Simulation summary

CSn2SiO8 (P3m1, no. 156) was studied in PBEsol, where its theoretical density equals 2.808 g/cm^3, its nearest-neighbor distance averaged over all atoms equals 1.558 Å, its lattice constant a equals 5.597 Å, its unit cell dimension c equals 8.836 Å and its ⟨dNN⟩ (C site, 4-fold coordination) equals 1.389 Å.

In4GaPAs4 (I4mm, no. 107) was studied in PET-OMat-S (machine-learned potential) (remark: without LO-TO splitting), where its ω_max(Γ) equals 229 cm⁻¹.